Computed values

## N2O adsorbed at Ir(111) with 2.5 nm⁻² of pre-adsorbed Me-amd, 1.61 nm² cell, Me-amd: N,N'-dimethylacetamidinate
rev-vdW-DF2 results
shortest bond from adsorbate N to surface Ir: 2.01 Å
shortest bond from adsorbate O to surface Ir: 2.06 Å
N-N bond length within the adsorbate: 1.22 Å
N-O bond length within the adsorbate: 1.38 Å